Formula  Case  Method  Remark  Homogeneous-switching coercive field from the path's steepest slope, forward [MV/cm]  Ideal coercive field from the steepest point of the switching energy profile, backward [MV/cm]
polar orthorhombic (Pca21) Hf0.25Zr0.75O2 with Y on 6.25% of the cation sites and compensating vacancies on 1.56% of the O sites  stress-free, one quasi-random Zr23Hf7Y2O63 cell, uniform polarization reversal with the polar and spacer layers swapping roles  r²SCAN+rVV10  this method missed its lab check; real films switch at far lower fields  8.7  7.1
wz-AlN:Ca,Ti with 16.7% Ca and 16.7% Ti as percentages of all cation sites  (0001) layer under equibiaxial strain of -2%, one Al32Ca8Ti8N48 special quasi-random cell, domain-wall-free polarity inversion through the h-BN-like layered structure  GGA-PBEsol  the same calculation in r2SCAN+rVV10 missed its lab check; real films switch at far lower fields  38.7  37.5
polar orthorhombic (Pca21) HfO2 with Sc on 6.25% of the cation sites and compensating vacancies on 1.56% of the O sites  (111) layer under equibiaxial strain of -1%, one Hf30Sc2O63 special quasi-random cell, domain-wall-free switching with interchange of spacer and polar sublayers  r²SCAN  the same calculation in r2SCAN+rVV10 missed its lab check; real films switch at far lower fields  15.5  13.7